Computed values

MnP-type ZrTe, (110) surface, 6.7-Å-thick slab
functional: DFT (r2SCAN)
remark: doubtful: the cells may differ in a second way, such as a distortion that only some of them made, so their differences needn't come from the stated change
film thickness measured between the outermost atomic centers: 7.061 angstrom

Ba₆As₄BiSb (space group P31m)
functional: PET-OMAD-S (machine-learned potential)
formation enthalpy: -0.99 eV atom⁻¹

AlTaZrC (space group P6₃mc), O-for-C substitution, with 12.5% oxygen
functional: DFT (PBEsol)
near-Fermi-level density of states (DOS, window half-width ≈ 0.4 eV): 0.336 states/eV per atom

GaIn₃Mg₂O₈ (space group R-3m), Zn-for-In substitution, 1-in-12 replacement
functional: DFT (PBEsol)
net spin magnetization integrated over the cell: 1 Bohr magnetons
largest local magnetic moment (spin contribution): 0.116 Bohr magnetons

GeSi₇ (space group R-3m), Sb-for-Si substitution (next to 6 Si), 1-in-28 replacement
functional: hybrid DFT (HSE06)
near-Fermi-level density of states (DOS, window half-width ≈ 0.4 eV): 0.366 states/eV per atom

LaRbS₂ (space group R-3m)
functional: GW (G0W0@r2SCAN)
calculated minimum vertical band gap: 4.152 eV

Y₂RbCsSe₄ (space group P-6m2), (11-20) surface, 4.2-Å-thick slab
functional: N12-SX
calculated minimum vertical band gap: 3.579 eV

Al₃Ga₂P₅ (space group C2), (100) surface, 12.9-Å-thick slab
functional: PBEsol+D3(BJ)
ionization potential (IP): 4.97 eV

Au₄SrSb (space group F-43m)
functional: DFT (LDA)
near-Fermi-level density of states (DOS, window half-width ≈ 0.4 eV): 0.338 states/eV per atom

Ga₂Sr₂Ge (space group C2/m), neutral Kr at an interstitial site, 30-site supercell
functional: DFT (PBEsol)
near-Fermi-level density of states (DOS, window half-width ≈ 0.4 eV): 0.417 states/eV per atom

PtSnO₄ (space group C2/m)
functional: r2SCAN+rVV10
remark: doubtful: it includes the strain energy of another functional's geometry
formation enthalpy: -1.19 eV atom⁻¹

SnPb₃Se₂Te₂ (space group Cm), (010) surface, 11.0-Å-thick slab
functional: hybrid DFT (HSE06)
calculated minimum vertical band gap: 0.968 eV

Al₂GaTe₃ (space group C2/m)
functional: r2SCAN+D3(BJ)
formation enthalpy: -0.44 eV atom⁻¹

Nb₃ZrO₆ (space group R-3)
functional: DFT (r2SCAN)
unit cell dimension a: 8.179 angstrom
unit-cell parameter c: 14.56 angstrom

pyrite-type GeN2 (space group Pa-3), P substituting for Ge, 1 in 8
functional: DFT (PBEsol)
calculated largest energy gap near the Fermi level: 1.349 eV
calculated occupied-unoccupied gap: 0.000 eV

KSnH (space group P21/m)
functional: DFT (PBEsol)
bulk elastic modulus: 16 GPa

Ti₂Ba₃S₇ (space group I4/mmm)
functional: hybrid DFT (HSE06)
calculated largest energy gap near the Fermi level: 0.615 eV
calculated occupied-unoccupied gap: 0.615 eV

TaHfSe₃Te (space group P3m1)
functional: r2SCAN+D3(BJ)
unit cell dimension a: 3.670 angstrom
unit-cell parameter c: 12.77 angstrom

ZnPS3 (space group R-3), sheet, 4 layers
functional: r2SCAN+D3(BJ)
ionization potential (IP): 6.34 eV

AlNb₃C (space group Cmcm), neutral vacant C site, 30-site supercell
functional: DFT (PBEsol)
near-Fermi-level density of states (DOS, window half-width ≈ 0.4 eV): 0.533 states/eV per atom

HfGeO4 (space group I41/a)
functional: hybrid DFT (HSE06)
calculated largest energy gap near the Fermi level: 6.208 eV
calculated occupied-unoccupied gap: 6.208 eV

Y₂MgS₄ (space group Cmc2₁), neutral Y antisite on the Mg site, 28-atom supercell, elemental reference states
functional: DFT (PBEsol)
formation energy E_f: -1.45 eV

AgTmSe₂ (space group P2₁2₁2₁)
functional: DFT (PBEsol)
total magnetic moment per atom: 0.45 μB/atom

ScAs3S6 (space group P21/m), Cl substituting for S (site 2 of 6), 1 in 24
functional: rVV10
energy of substitution: 0.01 eV

In3Ga3Se5Te (space group P3m1), neutral In-on-Ga antisite (site 1 of 3), 48-atom cell, from the pure elements
functional: PBEsol+D3
remark: doubtful: it includes the strain energy of another functional's geometry
formation energy E_f: 0.19 eV

La3InGe (space group Fmmm)
functional: LAK
remark: doubtful: it includes the strain energy of another functional's geometry
formation enthalpy: -0.64 eV atom⁻¹

W₂ZrHfC₄ (space group C2/m), neutral Zr antisite on the W site, 32-atom supercell, elemental reference states
functional: DFT (PBEsol)
remark: doubtful: it relaxed to a cell whose proportions differ from the given one's by over 8%
formation energy E_f: -1.62 eV

Al₅Rh₄Ir (space group P4/mmm), (110) surface, 8.4-Å-thick slab
functional: hybrid DFT (HSE06)
near-Fermi-level density of states (DOS, window half-width ≈ 0.2 eV): 0.274 states/eV per atom

Sr₄Te₃S (space group Pm-3m)
functional: HSE06@PBE
calculated energy gap: 2.58 eV

GaAg₂PdF₆ (space group P-1), neutral He at an interstitial site, 30-site supercell
functional: OFR2
remark: doubtful: the average over energy may be far from the value at the Fermi level itself, and can even change the other way
near-Fermi-level density of states (DOS, window half-width ≈ 0.4 eV): 0.274 states/eV per atom

Ni₄Co (space group R-3m), (10-11) surface, 4.2-Å-thick slab
functional: SevenNet-0 (machine-learned potential)
E_surf: 2.20 J m-2

HgCdMgS₃, (010) surface slab, film thickness ca. 8 Å, Miller indices {100} in the underlying tetragonal lattice, Te substitution at the outermost S positions
functional: hybrid DFT (HSE06)
ionization potential (IP): 5.24 eV